DFT results

| formula | space group | functional | result |
|---|---|---|---|
| (CH4O)(Cl2) | No. 4 | r2SCAN+D4 | mean atomic volume 15 A^3/atom |
| NaBiBe4N4 | I422 | r2SCAN | mean atomic volume 11 A^3/atom |
| EuAuIn2 | No. 63 | r2SCAN | magnetization M 1.8 μB per atom |
| Tl2O3 | No. 12 | HSE06 with spin-orbit coupling | Eg,dir − Eg (HSE06+SOC) 0.42 eV; Eg(HSE06) − Eg(HSE06+SOC) 0.00 eV |
| RhZnPb | No. 62 | r2SCAN | heat of formation -0.2 eV per atom |
| LiFeRuO4 | Cm | r2SCAN+U | mass per unit volume 5.15 g/cm^3; energy above the convex hull of competing phases 59 meV atom⁻¹; electronic density of states at the Fermi level N(EF) 0.15 per eV per atom |
| K2Pb2S3 | No. 15 | r2SCAN+rVV10 | heat of formation -1.0 eV per atom |
| Zr2BeB3 | No. 191 | r2SCAN | magnetization M 0.0 μB per atom |
| Rb2KCoF6 | No. 83 | r2SCAN+U | calculated min. direct gap 2.62 eV |
| Ca2ZnH6 | No. 225 | r2SCAN | magnetization M 0.0 μB per atom |
| RbGaH2 | No. 62 | PBE | heat of formation -0.2 eV per atom |
| LiLuSiO4 | Pnma | an optimally tuned hybrid (PBE-based, with a spin-orbit correction) | min. direct gap minus Eg (optimally tuned hybrid DFT) 0.00 eV |
| tetragonal Pt2MnGa | - | PBE | maximum local magnetic moment 3.74 Bohr magnetons; saturation magnetic polarisation Js 0.00 T; magnitude of the spin polarisation P at the Fermi energy 0.0 %; E(lowest non-FM order) − E(FM) -27 meV per magnetic atom |
| MnCrSe2Br | No. 62 | r2SCAN | calculated min. direct gap 0.94 eV |
| RbCrCl3 | No. 63 | HSE06 | calculated energy band gap 3.1 eV |
| Ca2NI | No. 166 | HSE06 | calculated min. direct gap 3.46 eV |
| KFeF4 | R3m | r2SCAN | magnetization M 0.3 μB per atom |
| YbMgAg | No. 62 | PBE | magnetization M 0.0 μB per atom |
| FeGeF8 | No. 12 | r2SCAN+U | E(lowest non-FM order) − E(FM) -7 meV per magnetic atom |
| Li3VH6 | R-3 | r2SCAN | mean atomic volume 9 A^3/atom |
| Rb3U2Cl9 | No. 167 | r2SCAN+rVV10 | mass per unit volume 4.03 g/cm^3; energy above the convex hull of competing phases 88 meV atom⁻¹; E_coh 4.16 eV per atom |
| perovskite YCrO3 | - | PBE+U | magnetization M 0.0 μB per atom |
| Rb2TiTeS2 | No. 63 | HSEsol | heat of formation -1.4 eV per atom |
| RbCaYF6 | No. 174 | HSE06 | mean atomic volume 14 A^3/atom |
| MnTaO4 | P-1 | r2SCAN+rVV10 | heat of formation -2.7 eV per atom |
| Cr3O2F5 | No. 15 | r2SCAN+U | calculated energy band gap 1.5 eV |
| InAlSi2Se6 | No. 1 | HSE06 | calculated min. direct gap 3.27 eV |
| BaSbO2(OH)3 | P-1 | r2SCAN+rVV10 | mass per unit volume 5.09 g/cm^3; energy above the convex hull of competing phases -4 meV atom⁻¹; E_coh 4.42 eV per atom |
| Li5BiO4 | No. 2 | r2SCAN | heat of formation -1.8 eV per atom |
| YCuSb2 | No. 129 | r2SCAN | shear modulus 28 GPa; Young's modulus 74 GPa |
| EuMg3SiN4 | I41/a | r2SCAN | heat of formation -1.2 eV per atom |
| HfNi3H4 | No. 121 | r2SCAN | magnetization M 0.0 μB per atom |